Simulation summary

We ran r²SCAN on HSE06 geometries on substitutional N on the O site neighboring substitutional Sc on the Hf site (N_O–Sc_Hf) in ordered Hf0.5Zr0.5O2 (Pc) (polar orthorhombic phase, Hf and Zr in alternate (001) planes, charge +3, spin 1/2, on the O site with 2 Hf and 1 Zr at a mean 2.11 Å, about C1 symmetry, nucleus: Sc with 6 O at 1.96 to 2.25 Å and 1 N at 2.29 Å, part of the defect, 2.29 Å from the atom with the most spin) and found that its net spin on the atom (in its Voronoi cell) is 0.014 electrons. When the reaction B-N + HBr → B-Br + H-N of one molecule with one B-N bond in sp²-hybridized amorphous BN (prior to adsorption, one representative bond of length 1.46 Å between the B to be attacked (bound to 3 N) and the leaving N (bound to 3 B, at 121° and 129° to the bond)) is calculated with r²SCAN+rVV10 (remark: the glass is a bond-switching model), the Bader charge of the attacked B is 2.26 e and the Bader charge of the leaving N is -2.27 e.